Calculated properties

When the Zr-Mg pair (Zr_Hf–Mg_Hf) in monoclinic HfO2 (charge -1, spin 1/2, about C1 symmetry, nucleus: Hf with 7 O at 2.03 to 2.21 Å, 2.16 Å from the atom with the most spin) is calculated with HSE06 (remark: this charge is never the stable one; the isotropic part lacks core polarization), the isotropic ¹⁷⁷Hf hyperfine coupling a is -19.5 MHz and the axial ¹⁷⁷Hf hyperfine coupling b (A∥ = a + 2b) is -0.87 MHz. When Al on Si's site next to Ti on Hf's site in HfSiO4 in I41/amd (charge 0, spin 1/2, about Cs symmetry, nucleus: Hf with 8 O at 2.10 to 2.41 Å, 2.41 Å from the atom with the most spin) is calculated with DD-PBE0 on HSE06 geometries (remark: the isotropic part lacks core polarization), the isotropic ¹⁷⁷Hf hyperfine coupling a is -8.36 MHz and the axial ¹⁷⁷Hf hyperfine coupling b (A∥ = a + 2b) is -0.45 MHz. When the Y-Ta pair (Y_Zr–Ta_Hf) in HfZrO4 (hafnium zirconium oxide) in Pc, no. 7 (polar orthorhombic phase, Hf and Zr in alternate (001) planes, charge -1, spin 1/2, about C1 symmetry, nucleus: Hf with 7 O at 2.05 to 2.28 Å, 3.79 Å from the atom with the most spin) is calculated with r²SCAN on HSE06 geometries (remark: hardly checked against measurements for such a metal; the isotropic part lacks core polarization), the isotropic ¹⁷⁷Hf hyperfine coupling a is 3.02 MHz and the axial ¹⁷⁷Hf hyperfine coupling b (A∥ = a + 2b) is 0.42 MHz.